DFT results

ωB97M-V//ωB97X-D3(BJ) predicts that the gas-phase dissociation InMeF2⁺ → InF2⁺ + CH3 (remark: not checked against measurements) has an E_diss at 0 K of 1.21 eV.
ωB97M-V//ωB97X-D3(BJ) gives the reaction SrH⁺(g) → Sr(g) + H⁺(g) (remark: not checked against measurements) an E_diss at 0 K of 9.92 eV.
ωB97M-V//ωB97X-D3(BJ) predicts that the gas-phase release of a singly charged fluorine cation from SiFClBr₂⁺ to form SiClBr₂ (remark: not checked against measurements) has an E_diss at 0 K of 13.26 eV.
ωB97M-V//ωB97X-D3(BJ) gives the gas-phase Cl-loss channel [WOCl]⁺ → [WO]⁺ + Cl (remark: not checked against measurements) an E_diss at 0 K of 3.96 eV.
ωB97M-V//ωB97X-D3(BJ) predicts that the unimolecular decomposition of the isolated FeH(CO)₂ cation to FeH(CO) + CO⁺ (remark: not checked against measurements; a ground state's spin is unsure; a structure keeps a stray imaginary mode) has an E_diss at 0 K of 7.55 eV.
ωB97M-V//ωB97X-D3(BJ) gives the reaction AgH⁺(g) → Ag⁺(g) + H(g) (remark: not checked against measurements) an E_diss at 0 K of 0.44 eV.
ωB97M-V//ωB97X-D3(BJ) gives the gas-phase fragmentation pathway [NbCl]⁻ → [Cl]⁻ + Nb (remark: not checked against measurements; a ground state's spin is unsure) an E_diss at 0 K of 1.96 eV.
ωB97M-V//ωB97X-D3(BJ) gives the gas-phase dissociation Fe(CO)3(SMe2)⁺ → Fe(CO)3 + Me2S⁺ (remark: not checked against measurements; a ground state's spin is unsure) an E_diss at 0 K of 3.48 eV.
ωB97M-V//ωB97X-D3(BJ) predicts that the gas-phase release of a singly charged iodine cation from SiFI₃⁺ to form SiFI₂ (remark: not checked against measurements) has an E_diss at 0 K of 3.85 eV.
ωB97M-V//ωB97X-D3(BJ) predicts that the gas-phase dissociation SnMe2(NMe2)⁻ → SnMe(NMe2) + CH3⁻ (remark: not checked against measurements) has an E_diss at 0 K of 2.89 eV.
ωB97M-V//ωB97X-D3(BJ) gives the gas-phase dissociation nBuOH⁺ (rearranged) → CH3CH2CH2CH2O + H⁺ (parent molecule: 1-butanol) (remark: not checked against measurements) an E_diss at 0 K of 8.37 eV.
ωB97M-V//ωB97X-D3(BJ) predicts that anion dissociation (TiOBr⁻ → TiO + Br⁻, gas phase) (remark: not checked against measurements) has an E_diss at 0 K of 2.25 eV.